{"formula": "Ca-substituted polar orthorhombic ZrO2 with Ca on 6.25% of cation sites and 3.12% of the O sites vacant to compensate it", "case": "stress-free, one quasi-random Zr30Ca2O62 cell, uniform polarization reversal with the polar and spacer layers swapping roles", "xc": "r²SCAN", "remark": "not checked against measurements; the polar phase is strongly distorted; includes an atom's hop to another site", "ΔEsw (switching barrier) [meV per formula unit]": 29.3, "total energy change on polarization reversal with the dopant configuration frozen [meV per formula unit]": 13.7, "spontaneous polarisation along c, taken as half the switched charge [μC/cm²]": 37.8}
{"formula": "gaseous MoBr2(CO)", "case": "name: dibromo(carbonyl)molybdenum", "xc": "ωB97M-V//ωB97X-D3(BJ)", "contribution of molybdenum 4d atomic orbitals to the molecular orbital that loses an electron on vertical ionization [%]": 60, "contribution of bromine 4p atomic orbitals to the molecular orbital that loses an electron on vertical ionization [%]": 38, "root-mean-square orbital radius r_rms of the electron removed by vertical ionization [Å]": 1.9}
{"formula": "Y + O⁻ dissociation channel of gas-phase YO⁻", "xc": "ωB97M-V//ωB97X-D3(BJ)", "remark": "not checked against measurements; an atom's spin-orbit lowering may be too small", "D(0 K) [eV]": 6.76}
{"formula": "Σ65 (970)[001] symmetric tilt grain boundary in bcc Ta", "xc": "GGA-PBEsol", "remark": "the same calculation in r2SCAN missed its lab check; may depend on the cell's size", "γGB [J m⁻²]": 0.951}